Calculated properties

PdPt in I41/amd / DFT (r2SCAN) / states at the Fermi level per eV per atom of its element (Pd 4d): 1.00 / states at the Fermi level per eV per atom of its element (Pt 5d): 1.16